r2SCAN+rVV10 gives Bi₄Ti [P4/mcc, No. 124] a ρλ along the worst axis of 25.4 ×10⁻¹⁶ Ω m².

r²SCAN gives Al₂GaY₈ [C2/m, No. 12] a ρλ along the worst axis of 46.5 ×10⁻¹⁶ Ω m² and a transport spin polarisation of 11 %.

r²SCAN predicts that In₂SrGe [P2₁/m, No. 11] has a ρλ along the worst axis of 83.8 ×10⁻¹⁶ Ω m².

r²SCAN predicts that Hf3Zr3AlSb2 [P-62m] has a ρλ along the worst axis of 85.8 ×10⁻¹⁶ Ω m².

r²SCAN predicts that Rh₉WSc₂ [P4/mmm, No. 123] has a ρλ along the worst axis of 11.6 ×10⁻¹⁶ Ω m².

r²SCAN gives CuNi₂La₄ [Cc, No. 9] a ρλ along the worst axis of 35.0 ×10⁻¹⁶ Ω m².

r²SCAN predicts that HfCr₂S₄ [C2/m, No. 12] has a ρλ along the worst axis of 58.8 ×10⁻¹⁶ Ω m² and a transport spin polarisation of 24 %.

r²SCAN predicts that La2Cu3Zn [Fmmm] has a ρλ along the worst axis of 16.8 ×10⁻¹⁶ Ω m².